Computed values

## isolated nickel adatom on an unsupported 2H-WS2 monolayer
r²SCAN+rVV10 results
ground-state charge for electron chemical potential at midgap: 0.00 e

## isolated zirconium adatom on an unsupported 2H-MoS2 monolayer
rev-vdW-DF2 results
remark: a further charge may be stable
ground-state charge for electron chemical potential at midgap: 0.00 e

## C substituting for Se in an isolated 2H-WSe2 monolayer biaxially compressed by 2%
rev-vdW-DF2 results
ground-state charge for electron chemical potential at midgap: 0.00 e

## Te-substitutional Ag in freestanding ML 2H-MoTe2
r²SCAN+rVV10 results
ground-state charge for electron chemical potential at midgap: 0.00 e